B3AlP3As (space group P3m1) by GFN1-xTB (tight binding) (remark: without LO-TO splitting) => maximum zone-center phonon frequency (no LO-TO splitting) 701 cm⁻¹